DFT results

rev-vdW-DF2 run on solid Zr(C5Me5)(BH4)2Cl, molecular crystal, space group P21/c, 4 formula units per primitive cell finished: average Zr-Cl bond distance = 2.423 Å, average Zr-C bond distance = 2.502 Å, average Zr-B bond distance = 2.346 Å, shortest intermolecular B···H distance = 2.83 Å, shortest intermolecular Cl···H distance = 2.84 Å, shortest intermolecular C···B distance = 3.52 Å